r2SCAN meta-GGA gives CuFe2InTe4 [#121] a volume of 29.1 Å³ per atom.
HSE06 hybrid DFT gives rhombohedral PbNb2O6 [#160] a net magnetic moment of 0.00 μB per atom.
r2SCAN meta-GGA gives In17Mo4S32 [R3m] a density of 4.70 g/cm³, an energy above competing phases of 33 meV/atom and a cohesive energy of 3.74 eV/atom.
DFT (PBE) predicts that Li2Cu2HfS4 [#16] has a computed band gap of 2.11 eV.
r2SCAN+U predicts that BaFe2O4 [#4] has a density of 4.57 g/cm³ and an energy above competing phases of 12 meV/atom. When BaFe2O4 (hexagonal, P63/mmc) is measured, the density is 4.78 g/cm³ (298 K, X-ray).
r2SCAN linear response predicts that MoCl3 [#155] has a Curie-Weiss temperature by linear response of -328 K.
HSE06 hybrid DFT predicts that Pt2SeS [#115] has a formation energy of -0.55 eV per atom.
r2SCAN meta-GGA gives Ac2CoNpO6 [#14] a volume of 14.9 Å³ per atom.